Crystal & Space group & Case & Theory & Result \\
\hline
MgMnNb6 & Pm-3, cubic & uniaxial [111] strain of -0.8% & r²SCAN & strain energy 0.242 meV/atom; axial stress under uniaxial loading (tensile positive) -0.594 GPa \\
Zn6SSeTe4 & P3m1 & - & r²SCAN & average electron effective mass 0.16 m0 \\
PdNi2B & Cmcm & +0.5% biaxial strain in the (001) plane & r²SCAN & longest center-to-vertex distance in the Pd coordination polyhedron 2.677 Å; strain perpendicular to the (001) plane -0.752 % \\
Fe3Co3Ni4 & P3m1 & - & r²SCAN & crystal density 8.736 g/cm^3; average nearest-neighbor distance 2.476 Å; lattice constant a 2.488 Å; c lattice constant 20.53 Å; ⟨d_NN⟩ (Ni site, 12-fold coordination) 2.488 Å \\